Calculated properties

## InGaSSe (No. 160), two-dimensional (2D) nanosheet, thickness 1 layer
PBE+D3(BJ) results
ΔHf: -0.5 eV atom⁻¹

## GeSiCSn (Cm)
MS2 results
D(E) averaged from about 0.4 eV below to about 0.4 eV above EF: 0.109 states/eV per atom

## Al4P3Sb (No. 160), neutral aluminum vacancy (V_Al) (site 4 of 4), 32 atoms per supercell
GGA-PBE results
avg. 1NN radial relaxation around the defect (+ outward, − inward): -0.061 angstrom
maximum atomic displacement in the host lattice: 0.173 angstrom

## Ta5NbHgSn (No. 25)
SevenNet-l3i5 (machine-learned potential) results
bulk modulus K: 182 GPa

## (001) AgCuSn surface (No. 139), 6.6 Å thick
GGA-PBEsol results
avg. NN distance rNN: 2.766 angstrom
z_max − z_min of the slab's atomic positions: 4.562 angstrom
shortest interatomic contact: 2.727 angstrom

## Cd4HgTe5 (R3m)
MACE-MPA-0 (machine-learned potential) results
VRH shear modulus G: 12.30 GPa
E_Hill: 32.89 GPa
elastic stiffness constant C11: 54.63 GPa
elastic stiffness constant C12: 25.66 GPa
elastic stiffness constant C13: 21.33 GPa
elastic stiffness constant C33: 57.46 GPa

## GeSi5N8 (No. 82), neutral nitrogen vacancy (V_N) (next to 3 Si), 28 atoms per supercell
GGA-PBEsol results
avg. 1NN radial relaxation around the defect (+ outward, − inward): -0.060 angstrom
maximum atomic displacement in the host lattice: 0.188 angstrom

## CsBC7 (No. 38)
PET-OMat-S (machine-learned potential) results
volume per atom: 15 Å³/atom

## In3AsSb2 (No. 156), neutral antimony vacancy (V_Sb) (site 1 of 2), 24-atom cell, μi = μi(pure element)
GGA-PBEsol results
ΔEf: 2.0 eV

## (110) Co2NiSi6 surface (No. 71), 6.1 Å thick
LDA results
D(E) averaged from about 0.2 eV below to about 0.2 eV above EF: 0.310 states/eV per atom

## PtGe4 (P4/nbm), (101) surface, 7.6 Å film
GGA-PBEsol results
work function Φ: 4.4 eV

## In3GaP4 (No. 8)
PBE+D4 results
average electron effective mass: 0.07 m0